First-principles data

formula; symmetry; system; functional; remark; result
layer of adsorbed NH2 on Ni/Si-terminated NiSi(010) (lattice parameters b < a < c); -; lateral cell area: 1.16 nm²; r2SCAN+rVV10//rev-vdW-DF2; "not checked against measurements; the surface itself rearranges; at best metastable in rev-vdW-DF2; lies above a mixture of thinner and denser layers in rev-vdW-DF2"; mean reaction energy per adsorbate for forming the adlayer from NH3(g) and H2(g), at 10.4 nm⁻² -0.55 eV
Si(100)-(2×1), with one H on each dimer atom; -; reaction Si-H* + SiMe3(NC4H8) → Si-SiMe3* + pyrrolidine (ligand exchange on a hydrogen-ended surface), 1.18 nm² cell; rev-vdW-DF2//r2SCAN+rVV10; not checked against measurements; "barrier height referenced to the adsorbed state 1.15 eV; apparent activation energy (TS relative to the separated reactants) 0.63 eV; barrier for the back reaction of the adsorbed products 0.89 eV; energetic span of the reaction path, desorption included (largest rise from any state to a later one) 1.15 eV"
all-amorphous HfO2-on-InGa3Zn2O8 stack; -; "Ga atom (bonded to 5 O at 1.82 to 2.03 Å; 4.1 Å from the defect's centre; 2.2 Å into the amorphous InGa3Zn2O8 from the interface) at C on O's site with added H (charge +4; spin moment 1 μB; 1.0 Å into the amorphous InGa3Zn2O8 from the interface) in a stack"; PBEsol ΔSCF on HSE06 geometries; "atoms' shifts narrowly missed their lab check; one small model of the interface; includes a wider rearrangement of the stack; atoms move off their sites; a lower structure may be missing"; "Ga 2p binding energy shift due to initial-state effects, relative to the line averaged over the interior of the amorphous InGa3Zn2O8 before the defect is introduced 0.05 eV; final-state contribution to the Ga 2p core-level shift relative to the mean line inside defect-free amorphous InGa3Zn2O8 -0.11 eV"
amorphous HfO2 with 6.7 OH per 100 Å² of surface; -; reaction PH3 → PH2* + H*, at a gas pressure of 10 Pa, in a 1.19 nm² simulation cell; transition-state theory on optB88-vdW//r2SCAN+rVV10; "r2SCAN+rVV10 missed its lab check on sticking probabilities; a lower path may exist; one patch of a glass that a learned potential made; other bonds change too; the product can fall back, so it assumes a further step that takes 1 s; with estimated vibrations"; "log10 of the net rate per site in s⁻¹ at 150 °C, ignoring competing reactions -27.1; log10 of the net rate per site in s⁻¹ at 250 °C, ignoring competing reactions -24.2; log10 of the net rate per site in s⁻¹ at 350 °C, ignoring competing reactions -22.2; log10 of the net rate per site in s⁻¹ at 450 °C, ignoring competing reactions -20.8"
gaseous InCl2(OH); -; -; PBE0-D3(BJ); -; "min. d(In-Cl) (central atom–ligand) 2.292 Å; maximum centre–ligand In–Cl bond distance 2.308 Å; In-O internuclear separation (center-ligand) 1.962 Å; q_IAO of the central In 1.17 e; net Bader charge on the In center 1.70 e"
wurtzite Al0.67Sc0.33N with Ge on 18.8% of the cation sites and compensating vacancies on 6.25% of the cation sites; -; stress-free, one quasi-random Al20Sc16Ge9N48 cell, uniform polarization reversal through the layered hexagonal structure; DFT (LDA); not checked against measurements; "switching barrier Eb 85.9 meV per formula unit; ΔE between final and initial polarization states, E_final − E_initial, with dopants kept on their original sites 10.1 meV per formula unit; half of the polarisation reversal 2P_s along the c-axis 101.8 μC cm⁻²"
a Si dangling bond (backed by three O) near the interface of SiO2 on Si(111) (model 2); -; 1.2 Å into the amorphous SiO2 from interface 1; hybrid DFT (HSE06); "one site in one model; a nearby site is lower; a lower state of another sort isn't counted; this method missed its lab check"; effective electron correlation energy, U_eff, of the defect in charge state 0 1.29 eV
low-density amorphous InGaZnO4 (5.53 g/cm³); -; "Zn atom (bonded to 4 O; to 5 O without the defect; 3.63 Å from the defect) at interstitial H (charge -1; as H on metal; nearest metals In at 1.7 Å, Ga at 2.9 Å, In at 2.9 Å, Ga at 3.4 Å and Ga at 3.5 Å)"; DFT (r2SCAN); "such values missed their lab check; a learned potential made the glass; usually not the lowest form at this charge; includes a lasting rearrangement of the glass"; "⁶⁷Zn quadrupolar coupling constant C_Q -17.0 MHz; quadrupolar asymmetry 0.23"
one N atom replacing one O atom in amorphous In-Ga oxide (In:Ga atomic ratio 1:5); -; site: O, original bonds: O–Ga 1.87 Å, O–Ga 1.89 Å, O–In 2.13 Å; HSE06 (relaxed in HSE06); "a learned potential made the glass; not checked against measurements, and a related check on crystals missed; one site in one model"; "(+/0) level's depth below the conduction band minimum 1.02 eV; (0/-) level's depth below the conduction band minimum 1.28 eV; (+/-) level relative to the valence band maximum 1.93 eV; (+/0) level relative to the valence band maximum 2.06 eV; (0/-) level relative to the valence band maximum 1.80 eV"
(0001) face of beta-Si3N4 carrying 6.0 NH2 and 6.0 NH groups per square nanometer; -; etch step (*N)2(*NH)SiBr + HF(g) → (*N)2SiBrF···*NH2 (HF adding across the Si-N back bond (to *NH)), 1.50 nm² slab model; rev-vdW-DF2//r2SCAN+rVV10; "r2SCAN+rVV10 missed its lab check on barriers; a higher saddle may lie on the way"; "E_act (adsorbed reactants → TS) 1.39 eV; E(TS) − E(separated reactants) 0.73 eV"
scission of the Si-N bond of Si(NH2)2F-NHSiH3 (a Si3N4 model cluster) by OH⁻ in aqueous solution; -; 1 further explicit water, etchant at 1 mol/L, associative path; ωB97M-V/C-PCM//B3LYP-D4; "this method missed its lab check; with so few waters the separated reactants lie too high, so the etchant seems too reactive; ωB97M-V's Si-N barriers are far below those from measured etch rates"; "free energy of activation ΔG_act (25 °C, max. rise from reactants or any prior minimum) 50.4 kJ/mol; log10 of the pseudo-first-order Eyring rate constant per bond in s⁻¹ at 25 °C and 1 mol/L etchant 4.0"
NiSi2 (210) surface; Fm-3m; outer planes as cut: Si2/Ni/Si2/Ni at depths of 0.0/0.6/1.2/1.8 Å; optB88-vdW//rev-vdW-DF2; "not checked against measurements; in this method the crystal is unstable against its neighbouring phases"; surface energy per unit area (at mid-range chemical potentials) 1.24 J m⁻²
gaseous NbF; -; name: niobium monofluoride; PBE0-D3(BJ)//ωB97X-D3(BJ); "not checked against measurements; a ground state's spin is unsure"; "adiabatic electron affinity 0.73 eV; anion VDE 0.76 eV"
monoclinic ZrO2; P21/c; Pt on Zr's site; DD-RSH-CAM; -; "nearest-neighbour distance dNN of Pt (neighbour: O), charge -2 1.97 Å; displacement of Pt from the lattice site in charge state -2 0.86 Å; nearest-neighbour distance dNN of Pt (neighbour: O), charge -4 1.92 Å; displacement of Pt from the lattice site in charge state -4 1.43 Å"
the reaction CH2CHC(O)CHCC* + O* → CHCHC(O)CHCC* + OH* on Rh(211); -; -; harmonic transition-state theory on r2SCAN+rVV10//rev-vdW-DF2; "the same calculation in rev-vdW-DF2 missed its lab check on barriers; the slab's lower magnetic state isn't used"; "log10 of the forward rate coefficient in s⁻¹ per surface site at 200 °C, for unit coverages of the reactants -0.5; log10 of the forward rate coefficient in s⁻¹ per surface site at 300 °C, for unit coverages of the reactants 1.8; log10 of the forward rate coefficient in s⁻¹ per surface site at 400 °C, for unit coverages of the reactants 3.5; log10(k_rev/s⁻¹) at 300 °C, per site at unit coverages 1.0"
O vacancy near the monoclinic-HfO2(001)/amorphous-SiO2 interface; -; 2.2 Å into the amorphous SiO2 from interface 1, total charge 0, reaction: Si-Si + H2O → Si-OH + H-Si; hybrid DFT (HSE06); "one path at one site in one model; an end point may not be fully relaxed; not checked against measurements"; "ΔEIS vs. neutral site + H2O(g) -0.05 eV; final-state energy on the reaction path, measured from the unreacted neutral site and isolated H2O -1.00 eV"
gaseous BCl3(NMe3); -; name: trichloro(trimethylamine)boron; binary-encounter-Bethe (BEB) theory on Hartree-Fock orbitals with an ωB97M-V threshold; not checked against measurements; "Maxwellian electron-impact ionization rate coefficient at Te = 2 eV 3.5e-16 m³/s; Maxwellian electron-impact ionization rate coefficient at Te = 3 eV 3.3e-15 m³/s; Maxwellian electron-impact ionization rate coefficient at Te = 5 eV 2.4e-14 m³/s; Maxwellian electron-impact ionization rate coefficient at Te = 10 eV 1.4e-13 m³/s"
tetragonal (P42/nmc) Hf0.5Zr0.5O2 with Y on 6.25% of the cation sites and compensating vacancies on 1.56% of the O sites; -; clamped to the polar phase's (111) plane at -1% biaxial strain, in its own lowest orientation, one quasi-random Hf15Zr15Y2O63 cell; HSE06 on r2SCAN+rVV10 geometries; the same calculation in r2SCAN+rVV10 missed its lab check; total energy relative to the ferroelectric orthorhombic (Pca2_1) film 15.5 meV per formula unit
substitutional F at the Si site 5.0 Å below the Si/Ti-terminated TiSi(210) surface; -; axes b < c < a, F relaxes off the site; r2SCAN+rVV10 on rescaled rev-vdW-DF2 geometries; the same calculation in rev-vdW-DF2 missed its lab check on pure metals; substitutional formation energy E_f (μ_F from gaseous HF minus 1/2 H2, μ_Si from bulk solid Si) 1.38 eV
α-ThSi2-type LaSi2; I41/amd; -; hybrid DFT (HSE06); not checked against measurements; "ρλ along the a axis at constant λ 13.9 ×10⁻¹⁶ Ω m²; ρλ along the c axis at constant λ 17.0 ×10⁻¹⁶ Ω m²; directionally averaged resistivity–mean free path product, constant-λ approximation 14.8 ×10⁻¹⁶ Ω m²"
amorphous InGaZnO_x (In/Ga/Zn molar ratio 3/1/2); -; O atom (bonded to 1 In, 1 Ga and 1 Zn at 1.80 to 2.14 Å), sample 3, generated by quenching, no defect introduced; HSE06 on r2SCAN geometries; "such values missed their lab check; a learned potential made the glass"; ¹⁷O C_Q 5.11 MHz
clean Ru(0001) surface; -; "reaction [C5H6O2]H* + RuCp2 → [C5H6O2]Ru(C5H5)* + CpH (RuCp2 = bis(cyclopentadienyl)ruthenium) at a full inhibitor layer of acetylacetone (enol) (bound by Hacac → C5H7O2* + ½ H2; 2.5 per nm²), slab cell with a surface area of 1.57 nm²"; rev-vdW-DF2//r2SCAN+rVV10; not checked against measurements; "apparent barrier (transition state vs. separated reactants) 1.90 eV; surface reaction barrier starting from the adsorbed state 2.61 eV; reaction energy before product desorption, relative to the separated reactants 0.98 eV; ΔE_rxn (separated reactants → separated products) 2.34 eV"
gas-phase DI channel e⁻ + GeH3(SH) → 2e⁻ + GeH2(SH)⁺ + H; -; -; ωB97M-V//ωB97X-D3(BJ); not checked against measurements; 0 K thermochemical threshold energy 10.73 eV
amorphous InGaZnO_x (In/Ga/Zn molar ratio 4/1/1); -; O atom (neighbours In at 2.05 Å (which has 5 O), In at 2.11 Å (6 O), Zn at 2.16 Å (5 O), In at 2.19 Å (6 O)), sample 3, generated by quenching, no defect introduced; r2SCAN ΔSCF; "not checked against measurements; a learned potential made the glass"; oxygen 1s core-level binding energy minus its mean value in the film without defects 0.14 eV
nitrogen incorporated in place of oxygen in an amorphous oxide of In, Ga and Zn in the atomic ratio 5:1:6; -; on a fourfold-coordinated O site with Zn (1.94, 1.97, 2.03 Å) and In (2.10 Å) neighbors in the pristine host; HSE06 (relaxed in HSE06); "a learned potential made the glass; not checked against measurements, and a related check on crystals missed; one site in one model"; effective correlation energy U_eff 0.00 eV
zinc-blende GaAs; F-43m; F on As's site, charge +2, F relaxed off the site, no free-carrier scattering, 1e20 defects/cm³; r2SCAN + T-matrix and Boltzmann transport; this method missed its lab check on dopants that give free carriers; phonon thermal conductivity at 300 K with the defect's mass mismatch but unchanged force constants 37.0 W m⁻¹ K⁻¹
LiAg; I41/amd; r2SCAN-optimized geometry; PBEsol + Boltzmann transport with a constant mean free path; "not checked against measurements; the lattice has imaginary phonons at 295 K in one or more functionals"; "transverse orbital magnetoresistance Δρ/ρ at Bλ = 100 T nm (averaged over three axes) 0.90 %; transverse orbital magnetoresistance Δρ/ρ at Bλ = 1000 T nm (averaged over three axes) 25 %; ordinary (orbital) longitudinal magnetoresistance averaged over three axes at a field–mean-free-path product of 100 T nm 0.48 %; ordinary (orbital) longitudinal magnetoresistance averaged over three axes at a field–mean-free-path product of 1000 T nm 16 %"
amorphous InGaZnO_x (In/Ga/Zn molar ratio 1/3/2); -; "O atom (bonded to 2 In and 1 Ga; 2.66 Å from the defect) at an O vacancy holding two H (charge 0; as two H on metals; the missing O was bonded to 2 In, 1 Ga and 1 Zn; nearest metals In at 1.6 Å, Ga at 1.8 Å, Zn at 2.7 Å, In at 3.3 Å and Ga at 3.8 Å)"; DFT (r2SCAN); "not checked against measurements; a learned potential made the glass; the structure isn't a minimum in HSE06; includes a lasting rearrangement of the glass; with the core hole its sign may differ"; "initial-state oxygen 1s core-electron binding energy minus its mean value in the film without defects -0.01 eV; initial-state oxygen 1s core-electron binding energy minus that of the same atom without the defect -0.06 eV"
[AlF6]3- in aqueous media; -; singlet state, octahedral geometry; B3LYP-D4/C-PCM with 12 explicit outer waters; -; "mean length of the Al–F bonds 1.837 Å; count of donated hydrogen bonds to outer-sphere water 0.00; hydrogen-bond number NHB (donor: outer waters, acceptor: solute) 11"
gas-phase reaction P(NEtMe)3 + H2O → P(NEtMe)2(OH) + HNEtMe; -; -; ωB97M(2)//PBE0-D3(BJ); "not checked against measurements; the barrier from the reactants' complex may be much higher"; single-step enthalpy barrier at 298 K from separated reactants 126.6 kJ/mol
a-Al2O3 with F coverage of 7.2 nm⁻²; -; N atom (bonded to 2 C and Si, and to Al of the surface) of intact adsorbed SiH3(NiPr2), coverage = 0.90/nm2; HSE06 ΔSCF on r2SCAN+rVV10 geometries; "its lab check passed, but had no case like this; one small patch, and a learned potential made the glass; the surface is metastable, as it has a lower form; a bond of the surface opens"; BE(N 1s) relative to E_vac of the surface prior to adsorption (single-line experimental calibration) 406.06 eV
N on O's site in amorphous Ga-Zn oxide (Ga:Zn = 1:5); -; at an O site originally bonded to Ga at 1.82 Å, Zn at 1.96 Å, Zn at 2.02 Å, Zn at 2.38 Å, Fermi level at the conduction band minimum, against ½N2 and ½O2; DFT (r2SCAN); "a learned potential made the glass; not checked against measurements, and a related check on crystals missed; a single hole may be bound too weakly; one site in one model"; E_f (q = 0) 4.32 eV